Simulation summary

Formula	Symmetry	Case	Functional	Remark	Lattice thermal conductivity at 300 K (with only the defect's force-constant change) [W/(m K)]
4H-SiC	P63mc	Ga incorporated on the Si sublattice, 4H polytype, hexagonal (h) Si site, charge -1, no free-carrier scattering, 1e20 defects/cm³, averaged over directions	r2SCAN + T-matrix and Boltzmann transport	this method missed its lab check on dopants that give free carriers; the defect's scattering is probably a little low	368